DFT results

| crystal | space group | functional | cell volume per atom [Å3/atom] |
|---|---|---|---|
| BrC2Sc2W | No. 194 | r2SCAN meta-GGA | 14 |
| Ba2O7SrTi2 | No. 166 | r2SCAN meta-GGA | 15 |